Computed values

gallium mononitride (GaN), Fe–vacancy defect pair (Fe_Ga–V_N), charge +2, spin 2, about Cs symmetry, nucleus: Ga with 4 N at 1.92 to 1.95 Å, 3.24 Å from the atom with the most spin | PBEsol on HSE06 geometries (remark: the sign means little, as η is near 1) | quadrupole coupling eQVzz/h of ⁶⁹Ga 5.91 MHz